Calculated properties

| crystal | symmetry | theory | frequency of the lowest Γ-point optical mode (negative values denote imaginary frequencies) [cm^-1] |
|---|---|---|---|
| S6 Sn2 Te1 | P-31m | PET-OMat-S+D3(BJ) (machine-learned potential) | 57.10 |